First-principles data

With rev-vdW-DF2//r²SCAN+rVV10, we obtain for the reaction [C2H5O]* + MoCl5 → Cl* + [C2H5O]MoCl4 at a full inhibitor layer of ethanol (bound by EtOH + OH* → C2H5O* + H2O; 3.4 per nm²), less one molecule per cell, on a-SiO2 (4.1 OH/nm²) (simulation cell cross-section 1.45 nm²) (remark: not checked against measurements; one patch of a glass that a learned potential made; the slab has a lower form) a ΔE_TS (vs. separated reactants) of 0.42 eV, an activation barrier from the adsorbed state of 1.36 eV, a reaction energy to the adsorbed products, relative to the separated reactants of -0.47 eV and an energy of the separated products relative to the separated reactants of -0.02 eV.